r²SCANh predicts that BeTiN2 [P21/c] has a formation enthalpy of -1.38 eV per atom.
r²SCAN+rVV10, quasi-harmonic to first order predicts that B1 Be2 F2 K1 O3 [R32, #155] has an average linear CTE at 300 K (r2SCAN) of 27.6 ppm/°C, a mode-averaged Grüneisen parameter at 300 K calculated with the r²SCAN functional of 0.92, a r2SCAN thermal pressure coefficient at 300 K of 2.08 MPa/K, a r2SCAN a-axis CTE at 300 K of -3.1 ppm/°C, a linear thermal expansion coefficient along the b axis at 300 K (r2SCAN) of -3.1 ppm/°C and a thermal expansion coefficient along the c axis at 300 K calculated with r2SCAN of 88.9 ppm/°C.
r²SCAN, harmonic predicts that B2 Ba2 Cd1 O6 [R-3m, #166] has a r2SCAN frequency of the lowest optical mode at Γ (negative values denote imaginary frequencies) of 47 cm⁻¹, a highest zone-centre mode frequency from r²SCAN, neglecting LO–TO splitting of 1217 cm⁻¹, a softest cell-doubling zone-boundary phonon in r2SCAN (imaginary frequencies given as negative) of 39 cm⁻¹, a frequency of the most unstable phonon mode from r2SCAN (negative, or 0 if all modes are stable) of 0 cm⁻¹, a r²SCAN maximum phonon frequency ω_max of 1328 cm⁻¹ and a first moment of the normalized r2SCAN phonon density of states of 428 cm⁻¹.
r²SCAN gives Ag7O8 (silver oxide) [Fm-3m, #225] a calculated density of 6.10 g/cm3, a cohesive energy (E_coh) of 2.95 eV per atom and a density of states at the Fermi energy of 0.498 per eV per atom.
HSE06 gives Na2PbI4 [I4/mmm] a theoretical energy gap of 2.44 eV.
r²SCAN+rVV10 predicts that Cs2AuVS4 (cesium gold vanadium sulfide) [Fddd, #70] (remark: the crystal is unstable) has a negative of the reaction energy for O2 uptake of 5.07 eV per molecule.
HSE06 predicts that Ba2 Br2 O1 [Ibam, #72] has a theoretical energy gap of 4.52 eV.
GGA-PBE predicts that Ba2LaRuO6 (barium lanthanum ruthenium oxide) [C2/m, #12] has a theoretical energy gap of 0.48 eV.
GGA-PBE predicts that Fe2W2O9 [I4/m] has a formation enthalpy of -1.79 eV per atom.
GGA-PBE predicts that Ni1 P4 Si3 [Pmn2_1, #31] has a magnetic moment of 0.00 μ_B/atom.
r²SCAN+U gives Ni4UO8 (nickel uranium oxide) [C2/m, #12] a magnetic moment of 0.15 μ_B/atom.
r²SCAN+U+rVV10 gives Br2 I1 Ti1 [C2/m, #12] a calculated density of 4.40 g/cm3 and a formation energy ΔEcp relative to the most competing phases of 8 meV/atom.
r²SCAN gives ScZrN2 [I41/amd] a formation enthalpy of -2.10 eV per atom.
r²SCAN+rVV10 predicts that Cl2 Gd2 N1 [P3m1, #156] (remark: the magnetic order is undecided) has a magnetic moment of 2.99 μ_B/atom.
r²SCAN+U gives B6 Ni2 O11 [P3_121, #152] a calculated density of 4.07 g/cm3 and a formation energy ΔEcp relative to the most competing phases of 18 meV/atom.
r²SCAN with independent particles and HSE06's gap, where absorption reaches 1 per μm predicts that B3 Ga2 O20 P5 [C2, #5] (gap: HSE06, wavelength: 589, thickness: 500) (remark: by direct transitions alone, 0.40 eV above the indirect gap) has a photon energy at α = 1 × 10⁴ cm⁻¹ of 8.07 eV.
HSE06 gives ZnPtO3 (zinc platinum oxide) [R-3, #148] a volume of 10.8 Å3/atom.
GGA-PBE gives GdNi [Cmcm] a largest site-resolved magnetic moment of 6.98 Bohr magnetons, a μ0M of 0.00 T, an absolute DOS spin polarization at EF of 0.0 % and a lowest energy among non-FM spin configurations, referenced to FM of -4 meV per magnetic atom. Experiment gives it a saturation moment per atom of 3.7 μB (bulk magnetization).
r²SCAN+U gives Ba5 F10 Mn2 Te2 [R-3m, #166] a largest site-resolved magnetic moment of 4.44 Bohr magnetons, a μ0M of 0.00 T and a lowest energy among non-FM spin configurations, referenced to FM of -162 meV per magnetic atom.
r²SCAN+U predicts that Ba2UTiO6 (barium uranium titanium oxide) [I4/mmm, #139] has a magnetic moment of 0.00 μ_B/atom.
GGA-PBE gives IrSBr [F-43m] a calculated density of 6.94 g/cm3, a formation energy ΔEcp relative to the most competing phases of 37 meV/atom and a cohesive energy (E_coh) of 4.23 eV per atom.
GGA-PBE predicts that CsMn2SnO6 (cesium manganese tin oxide) [Pm, #6] has a largest site-resolved magnetic moment of 3.10 Bohr magnetons, a μ0M of 0.00 T and a lowest energy among non-FM spin configurations, referenced to FM of -31 meV per magnetic atom.
r²SCAN+U gives Fe1 Li2 O4 Si1 [P4/nmm, #129] a formation enthalpy of -2.35 eV per atom.
r²SCAN gives β1-K2ThF6 a calculated density of 4.95 g/cm3, a formation energy ΔEcp relative to the most competing phases of -28 meV/atom and a cohesive energy (E_coh) of 5.33 eV per atom. When it is measured, the density is 4910 kg/m³ (hexagonal).
r²SCAN gives La4Cr3Ru3O18 (lanthanum chromium ruthenium oxide) [P-3, #147] a lowest energy among non-FM spin configurations, referenced to FM of -265 meV per magnetic atom.
HSE06 predicts that double perovskite Ba2MgTeO6 has a theoretical energy gap of 4.11 eV.
r²SCAN predicts that CrNiP2 (chromium nickel phosphide) [P6_3/mmc, #194] has a largest site-resolved magnetic moment of 1.21 Bohr magnetons, a μ0M of 0.00 T, an absolute DOS spin polarization at EF of 0.0 % and a lowest energy among non-FM spin configurations, referenced to FM of -17 meV per magnetic atom.
r²SCAN predicts that CaCuO2 (calcium copper oxide) [P4/mmm, #123] has a largest site-resolved magnetic moment of 0.47 Bohr magnetons, a μ0M of 0.00 T and a lowest energy among non-FM spin configurations, referenced to FM of -40 meV per magnetic atom. When it is measured, the ordered moment is 0.51 μB (for Cu).
r²SCAN+U gives KMo2F7 [Fm-3m] a formation enthalpy of -2.58 eV per atom.
r²SCAN+rVV10 gives I1 S4 Sb3 [P2_1/m, #11] a volume of 27.3 Å3/atom.
GGA-PBEsol gives B1 Mn1 O3 [Pnma, #62] a theoretical energy gap of 0.00 eV.
HSE06 gives CsRb2KS4 (cesium rubidium potassium sulfide) [Pmm2, #25] a theoretical minimum direct energy gap of 2.93 eV.